Simulation summary

With PBE+D3(BJ), we obtain for ordered W0.5Mo0.5PCl in P3m1 ((0001) biaxial strain, ε∥ = +2.25%) an a-axis lattice constant of 3.194 Å and a c-axis length of 12.22 Å.